Formula & Space group & Functional & Remark & Ta3Si3C5–Ta3Al3C5 mixing energy (Cm endmembers as reference) [meV per atom] \\
\hline
Ta3AlSi2C5 & Cm & revTPSS & doubtful: it includes the strain energy of another functional's geometry & 64.94 \\